Simulation summary

## manganese antimonide MnSb in P6_3/mmc
DFT (PBE) results
net spin moment: 1.60 μB per atom
experiment: saturation moment per atom = 1.75 μB (0 K)

## platinum rhenium selenide PtReSe4 in P2/m
optB88-vdW results
mean atomic volume: 21.9 Å³/atom